First-principles data

HSE06+D3(BJ) run on V2Te [P4/nmm] finished: N(E) within ~0.4 eV of E_F = 0.542 states/eV per atom
PBEsol run on Ti2MoRu [#123], Mo(Ti)^×, cell size N_atoms = 32 finished: N(E) within ~0.4 eV of E_F = 0.784 states/eV per atom
PBEsol run on GeSi4C2 [#8], H(i)^×, cell size N_atoms = 42 finished: N(E) within ~0.4 eV of E_F = 0.188 states/eV per atom
PBEsol run on MgLa2MoO6 [#148], Sc(La), 1/6 substitution finished: N(E) within ~0.4 eV of E_F = 0.342 states/eV per atom, spin polarization ratio near the Fermi energy = 90.03 %, total spin moment per cell = 6 μ_B, maximum site-projected spin moment = 1.124 μ_B
HSE06 run on Y6AuAg5 [#10], La(Y) (14-fold site), 1/12 substitution finished: N(E) within ~0.4 eV of E_F = 0.564 states/eV per atom
mBEEF run on Co2Al3 [#139], Zn(Co), 1/10 substitution finished: N(E) within ~0.4 eV of E_F = 0.249 states/eV per atom, spin polarization ratio near the Fermi energy = 11.28 %, total spin moment per cell = 6.207 μ_B, maximum site-projected spin moment = 0.943 μ_B
revTPSS run on LaAu4Sb [#216] (remark: doubtful) finished: N(E) within ~0.4 eV of E_F = 0.348 states/eV per atom
HSE03 run on TaWSe3Te [Imm2], neutral Se-on-Te antisite, 24-atom cell finished: N(E) within ~0.4 eV of E_F = 0.354 states/eV per atom
r²SCAN+SOC run on tetragonal AlPt3 [P4/mbm], Bi dopant on an Al site, 1 in 8 finished: N(E) within ~0.4 eV of E_F = 0.490 states/eV per atom
r²SCAN+SOC run on Ti3InAl2 [#123] finished: N(E) within ~0.4 eV of E_F = 0.767 states/eV per atom
r2SCAN run on CaAg2Sn [#59], Hf(Ca), 1/8 substitution finished: N(E) within ~0.4 eV of E_F = 0.277 states/eV per atom
GAM run on Ag5In3 [#65] finished: N(E) within ~0.4 eV of E_F = 0.319 states/eV per atom
HSE06 run on ordered Ta0.5Nb0.5W2 [#164], Pb(Ta), 1/6 substitution finished: N(E) within ~0.4 eV of E_F = 0.393 states/eV per atom
PBEsol run on BaPtAl2 [#160], V(Al)^× (site 2 of 2), cell size N_atoms = 32 finished: N(E) within ~0.4 eV of E_F = 0.646 states/eV per atom
rVV10 run on Hf3TaS2Se6 [#10] finished: N(E) within ~0.4 eV of E_F = 0.311 states/eV per atom, shear modulus (VRH average) = 24.94 GPa, E_Hill = 61.39 GPa, Hill-averaged Poisson ratio = 0.231
r2SCAN run on Y2FeAl4Ge2 [#139] finished: N(E) within ~0.4 eV of E_F = 0.377 states/eV per atom
LDA (VWN) run on Bi2Te3-type indium(III) telluride finished: N(E) within ~0.4 eV of E_F = 0.393 states/eV per atom
r²SCAN+SOC run on SrScPd2Al [#119], Sn(Al), 1/5 substitution finished: N(E) within ~0.4 eV of E_F = 0.675 states/eV per atom
HSE06 run on TaRu3B [Pm-3m], neutral Ta vacancy, 35-atom cell finished: N(E) within ~0.4 eV of E_F = 0.289 states/eV per atom
WC run on Cu3Au-type Pt3Sn, rhenium incorporated on the tin sublattice, substitution level 1/8 finished: N(E) within ~0.4 eV of E_F = 0.537 states/eV per atom, spin polarization ratio near the Fermi energy = 8.83 %, maximum site-projected spin moment = 1.116 μ_B
r²SCAN+D3(BJ) run on Zr4S2Se5Te [#156] finished: N(E) within ~0.4 eV of E_F = 0.217 states/eV per atom
r²SCAN+SOC run on Ga4N2AsSb [#115], Ga(Sb)^×, cell size N_atoms = 32 (remark: doubtful) finished: N(E) within ~0.4 eV of E_F = 0.177 states/eV per atom
r²SCAN+SOC run on La2Pd5Zn2 [#123] finished: N(E) within ~0.4 eV of E_F = 0.422 states/eV per atom
SOGGA run on Sr2ScZrO6 [#14] finished: N(E) within ~0.4 eV of E_F = 0.877 states/eV per atom